{"formula": "MnCo3", "sg": "Cmcm", "xc": "DFT-r2SCAN", "ΔE_f [eV atom⁻¹]": -0.1}